Calculations on an O atom (neighbours Ga at 1.87 Å (which has 5 O), Ga at 1.89 Å (5 O), Ga at 1.93 Å (3 O); 2.9 Å from the defect) at an O vacancy (charge +1; the missing O was bonded to 3 Ga; nearest metals Ga at 1.6 Å, Ga at 2.8 Å, Ga at 2.9 Å, Ga at 3.2 Å and Ga at 3.3 Å) in Ga2O3 in the amorphous phase with HSE06 on r2SCAN geometries (remark: a learned potential made the glass; this form is never the stable one in HSE06) yield a s-orbital spin population in the atom's PAW sphere of 0.005 electrons and a spin-up minus spin-down p occupancy of the atom's PAW sphere of 0.053 electrons.

With LAK on r2SCAN geometries, we obtain for an O atom (neighbours In at 2.12 Å (which has 4 O), In at 2.19 Å (5 O), In at 2.27 Å (7 O), In at 2.28 Å (5 O); 2.64 Å from the defect) at an O vacancy (charge +1; the missing O was bonded to 2 In and 1 Ga; nearest metals Ga at 2.0 Å, In at 2.1 Å, In at 2.2 Å, Ga at 3.7 Å and In at 3.7 Å) in amorphous In-Ga oxide (In:Ga = 1:1) (remark: a learned potential made the glass; this form is never the stable one in HSE06) a s-orbital spin population in the atom's PAW sphere of 0.008 electrons and a spin-up minus spin-down p occupancy of the atom's PAW sphere of 0.066 electrons.

With LAK on r2SCAN geometries, we obtain for an O atom (neighbours In at 2.07 Å (which has 5 O), In at 2.09 Å (4 O), In at 2.17 Å (5 O); 2.3 Å from the defect) at an O vacancy (charge +1; the missing O was bonded to 3 In; nearest metals In at 1.8 Å, In at 2.0 Å, In at 2.2 Å, Zn at 3.2 Å and Zn at 3.4 Å) in a-InGaZnO4 at a low density of 4.75 g/cm³ (remark: a learned potential made the glass; this form is never the stable one in HSE06) a s-orbital spin population in the atom's PAW sphere of 0.005 electrons and a spin-up minus spin-down p occupancy of the atom's PAW sphere of 0.080 electrons.

Calculations on a Ga atom (neighbours O at 1.87 and 1.87 Å; H at 1.68 Å; nearest metal Ga at 2.93 Å; 1.6 Å from the defect) with the most spin in its sphere at an O vacancy holding one H (charge 0; as H on metal; the missing O was bonded to 3 Ga; nearest metals Ga at 1.6 Å, Ga at 1.8 Å, Ga at 2.3 Å, Ga at 3.4 Å and Ga at 3.5 Å) in amorphous Ga-Zn mixed oxide with a molar Ga-to-Zn ratio of 5:1 with DFT (r2SCAN) (remark: a learned potential made the glass; this form is never the stable one in HSE06) yield a s-orbital spin population in the atom's PAW sphere of 0.199 electrons, a spin-up minus spin-down p occupancy of the atom's PAW sphere of 0.134 electrons and a spin-up minus spin-down d occupation in the atom's PAW sphere of 0.000 electrons.

Calculations on a Zn atom (neighbours O at 1.98, 1.98, 1.99 and 2.06 Å; nearest metal Zn at 2.86 Å; 1.88 Å from the defect) at an O vacancy (charge +1; the missing O was bonded to 2 Ga and 2 Zn; nearest metals Ga at 1.8 Å, Zn at 1.9 Å, Ga at 2.4 Å, Zn at 2.4 Å and Ga at 3.5 Å) in amorphous multicomponent oxide with In, Ga and Zn cations in a mole ratio of 1:3:6 with DFT (r2SCAN) (remark: a learned potential made the glass; this form is never the stable one in HSE06) yield a s-orbital spin population in the atom's PAW sphere of 0.002 electrons, a spin-up minus spin-down p occupancy of the atom's PAW sphere of 0.004 electrons and a spin-up minus spin-down d occupation in the atom's PAW sphere of 0.008 electrons.

With DFT (r2SCAN), we obtain for a Ga atom (neighbours O at 1.78, 1.85 and 1.85 Å; nearest metal In at 3.01 Å; 1.67 Å from the defect) at an O vacancy (charge +1; the missing O was bonded to 1 In, 1 Ga and 1 Zn; nearest metals Ga at 1.7 Å, In at 2.0 Å, Zn at 2.5 Å, Ga at 3.2 Å and Ga at 3.5 Å) in amorphous multicomponent oxide with In, Ga and Zn cations in a mole ratio of 1:4:1 (remark: a learned potential made the glass; this form is never the stable one in HSE06) a s-orbital spin population in the atom's PAW sphere of 0.040 electrons, a spin-up minus spin-down p occupancy of the atom's PAW sphere of 0.069 electrons and a spin-up minus spin-down d occupation in the atom's PAW sphere of 0.017 electrons.

Calculations on a Zn atom (neighbours O at 1.97, 1.98, 1.99 and 2.04 Å; H at 1.76 Å; nearest metal Zn at 2.77 Å; 1.76 Å from the defect) at interstitial H (charge 0; as H on metal; nearest metals Zn at 1.8 Å, Zn at 1.8 Å, Zn at 2.4 Å, Zn at 3.0 Å and Zn at 3.1 Å) in amorphous In-Zn mixed oxide with a molar In-to-Zn ratio of 1:3 with DFT (r2SCAN) (remark: a learned potential made the glass; the structure isn't a minimum in HSE06; this form is never the stable one in HSE06) yield a s-orbital spin population in the atom's PAW sphere of -0.012 electrons, a spin-up minus spin-down p occupancy of the atom's PAW sphere of -0.006 electrons and a spin-up minus spin-down d occupation in the atom's PAW sphere of 0.080 electrons.

With LAK on r2SCAN geometries, we obtain for a Zn atom (neighbours O at 2.00, 2.13, 2.14 and 2.24 Å; nearest metal Zn at 2.81 Å; 1.55 Å from the defect) with the most spin in its sphere at an O vacancy (charge +1; the missing O was bonded to 1 Ga and 3 Zn; nearest metals Zn at 1.6 Å, Zn at 1.7 Å, Zn at 2.4 Å, Ga at 3.1 Å and Ga at 3.3 Å) in amorphous Ga-Zn mixed oxide with a molar Ga-to-Zn ratio of 1:1 (remark: a learned potential made the glass; this form is never the stable one in HSE06) a s-orbital spin population in the atom's PAW sphere of 0.074 electrons, a spin-up minus spin-down p occupancy of the atom's PAW sphere of 0.057 electrons and a spin-up minus spin-down d occupation in the atom's PAW sphere of 0.005 electrons.

Calculations on a Ga atom (neighbours O at 1.83, 1.83 and 1.87 Å; nearest metal Zn at 2.80 Å; 1.69 Å from the defect) with the most spin in its sphere at an O vacancy (charge +1; the missing O was bonded to 1 Ga and 3 Zn; nearest metals Ga at 1.7 Å, Zn at 1.8 Å, Zn at 2.8 Å, Zn at 2.8 Å and Zn at 3.1 Å) in amorphous Ga-Zn mixed oxide with a molar Ga-to-Zn ratio of 1:5 with LAK on r2SCAN geometries (remark: a learned potential made the glass; this form is never the stable one in HSE06) yield a s-orbital spin population in the atom's PAW sphere of 0.074 electrons, a spin-up minus spin-down p occupancy of the atom's PAW sphere of 0.096 electrons and a spin-up minus spin-down d occupation in the atom's PAW sphere of 0.012 electrons.

Calculations on an O atom (neighbours In at 2.17 Å (which has 4 O), In at 2.18 Å (6 O), In at 2.21 Å (6 O), In at 2.39 Å (6 O); 3.0 Å from the defect) at an O vacancy (charge +1; the missing O was bonded to 3 In; nearest metals In at 2.0 Å, In at 2.2 Å, In at 2.3 Å, In at 3.1 Å and In at 3.6 Å) in amorphous multicomponent oxide with In, Ga and Zn cations in a mole ratio of 10:1:1 with LAK on r2SCAN geometries (remark: a learned potential made the glass; it may ionize in a larger cell; this form is never the stable one in HSE06) yield a s-orbital spin population in the atom's PAW sphere of 0.005 electrons and a spin-up minus spin-down p occupancy of the atom's PAW sphere of 0.041 electrons.

With LAK on r2SCAN geometries, we obtain for an In atom (neighbours O at 2.18, 2.21, 2.27, 2.32, 2.34 and 2.45 Å; nearest metal Zn at 3.03 Å; 4.38 Å from the defect) at an O vacancy (charge +1; the missing O was bonded to 1 In and 2 Ga; nearest metals Ga at 1.8 Å, In at 2.0 Å, Ga at 2.2 Å, Zn at 3.4 Å and In at 3.6 Å) in amorphous multicomponent oxide with In, Ga and Zn cations in a mole ratio of 2:1:1 (remark: a learned potential made the glass; this form is never the stable one in HSE06) a s-orbital spin population in the atom's PAW sphere of 0.004 electrons, a spin-up minus spin-down p occupancy of the atom's PAW sphere of 0.001 electrons and a spin-up minus spin-down d occupation in the atom's PAW sphere of 0.000 electrons.

With LAK on r2SCAN geometries, we obtain for an O atom (neighbours Ga at 1.81 Å (which has 4 O), Zn at 1.88 Å (4 O), Ga at 1.88 Å (3 O); 2.51 Å from the defect) at an O vacancy holding one H (charge 0; as H on metal; the missing O was bonded to 2 Ga and 2 Zn; nearest metals Ga at 1.9 Å, Zn at 2.1 Å, Ga at 2.1 Å, Zn at 3.2 Å and Ga at 3.2 Å) in amorphous Ga-Zn mixed oxide with a molar Ga-to-Zn ratio of 2:1 (remark: a learned potential made the glass; this form is never the stable one in HSE06) a s-orbital spin population in the atom's PAW sphere of 0.003 electrons and a spin-up minus spin-down p occupancy of the atom's PAW sphere of 0.035 electrons.

Calculations on an O atom (neighbours Ga at 1.87 Å (which has 4 O), Ga at 1.88 Å (3 O), In at 2.24 Å (5 O); 3.18 Å from the defect) at an O vacancy (charge +1; the missing O was bonded to 2 In and 1 Ga; nearest metals Ga at 1.9 Å, In at 2.1 Å, In at 2.4 Å, Ga at 3.0 Å and Ga at 3.4 Å) in amorphous In-Ga mixed oxide with a molar In-to-Ga ratio of 1:2 with DFT (r2SCAN) (remark: a learned potential made the glass; this form is never the stable one in HSE06) yield a s-orbital spin population in the atom's PAW sphere of 0.004 electrons and a spin-up minus spin-down p occupancy of the atom's PAW sphere of 0.058 electrons.

Calculations on an In atom (neighbours O at 2.07, 2.08, 2.10, 2.15 and 2.19 Å; nearest metal Ga at 2.86 Å; 2.41 Å from the defect) at an O vacancy (charge +1; the missing O was bonded to 1 In and 3 Zn; nearest metals Zn at 1.7 Å, Zn at 1.7 Å, Zn at 1.9 Å, In at 2.4 Å and Ga at 3.6 Å) in amorphous multicomponent oxide with In, Ga and Zn cations in a mole ratio of 1:1:4 with LAK on r2SCAN geometries (remark: a learned potential made the glass; this form is never the stable one in HSE06) yield a s-orbital spin population in the atom's PAW sphere of -0.002 electrons, a spin-up minus spin-down p occupancy of the atom's PAW sphere of -0.002 electrons and a spin-up minus spin-down d occupation in the atom's PAW sphere of 0.002 electrons.

With HSE06 on r2SCAN geometries, we obtain for an In atom (neighbours O at 2.12, 2.12, 2.12, 2.22, 2.22 and 2.33 Å; nearest metal Ga at 3.03 Å; 4.39 Å from the defect) at an O vacancy (charge +1; the missing O was bonded to 2 In, 1 Ga and 1 Zn; nearest metals Ga at 1.8 Å, In at 2.2 Å, In at 2.6 Å, Zn at 2.7 Å and Ga at 3.7 Å) in amorphous multicomponent oxide with In, Ga and Zn cations in a mole ratio of 3:1:2 (remark: a learned potential made the glass; it may ionize in a larger cell; this form is never the stable one in HSE06) a s-orbital spin population in the atom's PAW sphere of 0.005 electrons, a spin-up minus spin-down p occupancy of the atom's PAW sphere of 0.001 electrons and a spin-up minus spin-down d occupation in the atom's PAW sphere of 0.000 electrons.

Calculations on an O atom (neighbours Ga at 1.92 Å (which has 4 O), In at 2.23 Å (4 O), In at 2.23 Å (6 O); 3.18 Å from the defect) at an O vacancy holding one H (charge 0; as H on metal; the missing O was bonded to 1 In and 2 Ga; nearest metals In at 1.5 Å, Ga at 1.8 Å, Zn at 2.3 Å, Ga at 2.8 Å and Zn at 3.7 Å) in amorphous multicomponent oxide with In, Ga and Zn cations in a mole ratio of 1:2:1 with HSE06 on r2SCAN geometries (remark: a learned potential made the glass; this form is never the stable one in HSE06) yield a s-orbital spin population in the atom's PAW sphere of 0.005 electrons and a spin-up minus spin-down p occupancy of the atom's PAW sphere of 0.086 electrons.